Calculations on an ultrathin sheet of AlInS$_3$ (Cm) (3 layers) with revPBE+D3 (remark: doubtful) yield an ionization potential of 6.52 eV. Calculations on a (100) slab of rutile WO$_2$ (P4$_2$/mnm) (12.5 Å film) with DFT (PBE) yield an average nearest-neighbor distance of 1.951 angstrom, a geometric slab thickness excluding atomic radii of 12.61 angstrom and a minimum interatomic distance of 1.882 angstrom. Calculations on a neutral Ge vacancy (site 3 of 3) in Si2CGe (Pmm2) (32-atom cell) with DFT (PBEsol) (remark: doubtful) yield an average DOS within approximately ±0.4 eV of the Fermi level of 0.190 states/eV per atom. Calculations on selenium on the arsenic site (SeAs) (next to 2 Al and 2 In) in AlGaInAs$_3$ (Imm2) (16.7% Se) with PBEsol+D3(BJ) yield a theoretical E$_{LUMO}$ − E$_{HOMO}$ of 0.000 eV. With PBE+D3(BJ), we obtain for an ultrathin sheet of InSbTe$_3$ (R3m) (1 layer) an average nearest-neighbor distance of 2.975 angstrom, a geometric thickness (center to center of the outermost atoms) of 7.135 angstrom and an a of 4.249 angstrom. Calculations on a neutral tin-site vacancy (VSn) (site 1 of 2) in Sn$_3$HfO$_8$ (C222) (36-atom cell, from the pure elements) with r2SCAN+rVV10 (remark: doubtful: it includes the strain energy of another functional's geometry) yield a defect formation enthalpy ΔH$_f$ of 13.21 eV. Calculations on the (100) surface of FeTeS (Pmn21) (5.4 Å film) with revTPSS (remark: doubtful) yield a work function of 4.76 eV. Calculations on Sc$_3$Li (Immm) with DFT (PBEsol) yield an average DOS within approximately ±0.4 eV of the Fermi level of 1.423 states/eV per atom, an isotropically averaged Drude plasma energy of 2.767 eV, a ρ$_{0λ}$ averaged over transport directions of 13.41 10⁻¹⁶ Ω m² and an enthalpy of mixing ΔH$_{mix}$ with respect to pure P63/mmc scandium and P63/mmc lithium of 120.4 meV per atom.